According to r²SCAN+rVV10 with HSE06 band edges, orthorhombic Cu$_{2}$CdGeS$_{4}$ (010) deposited on cubic PbSe (111) has a valence-band offset (Cu$_{2}$CdGeS$_{4}$ minus PbSe) of -1.51 eV. According to r²SCAN+rVV10, tetragonal YSi$_{2}$ (001) grown on rhombohedral Zr$_{3}$O (10$\bar{1}$1) has an interface separation energy of 3.39 J/m^2, a smallest cross-interface atomic separation of 2.64 Å and a contact potential difference Φ(YSi$_{2}$) − Φ(Zr$_{3}$O) of 1.31 eV. At the HSE06 + SOC level, GaSb$_{0.1875}$As$_{0.8125}$/In$_{0.0625}$Al$_{0.875}$Ga$_{0.0625}$As grown on GaAs(001) shows a conduction-band offset (In0.0625Al0.875Ga0.0625As minus GaSb0.1875As0.8125) of 0.133 eV, a valence-band offset (GaSb0.1875As0.8125 minus In0.0625Al0.875Ga0.0625As) of 0.794 eV, a calculated E$_{g}$(GaSb0.1875As0.8125) of 0.989 eV and a calculated E$_{g}$(In$_{0.0625}$Al$_{0.875}$Ga$_{0.0625}$As) of 1.917 eV. At the r²SCAN+rVV10 with HSE06 band edges level, R-3m MoB2(10-14) on P63mc ZnS(10-10) [4H polytype] (remark: this method failed a lab check: a barrier's change between two metals on one substrate) shows an electron injection barrier of 1.51 eV and a hole injection barrier of 1.93 eV. According to r²SCAN+rVV10, hexagonal MoC (10$\bar{1}$1) grown on tetragonal BiOF (001) has a smallest cross-interface atomic separation of 2.20 Å and an interface dipole of 0.65 eV. At the r²SCAN+rVV10 level, Pt$_{2}$TlS$_{3}$ in bilayer form (remark: this method failed a lab check: normal stiffness) shows a normal stiffness of 66.7 GPa/nm. According to a dielectric-dependent hybrid + SOC, β-Ga0.75Al1.25O3/β-Ga1.5Al0.5O3 grown on β-Ga0.75Al1.25O3(010) has a conduction-band offset (β-Ga1.5Al0.5O3 minus β-Ga0.75Al1.25O3) of -0.875 eV, a calculated E$_{g}$(β-Ga0.75Al1.25O3) of 6.737 eV and a calculated E$_{g}$(β-Ga1.5Al0.5O3) of 5.708 eV. When SrTiO3 (Pm-3m) is measured, the band gap is 3.2 eV (298 K). According to HSE06, strontium titanate (SrTiO$_{3}$) [Pm$\bar{3}$m] has a calculated band gap with SOC of 3.32 eV.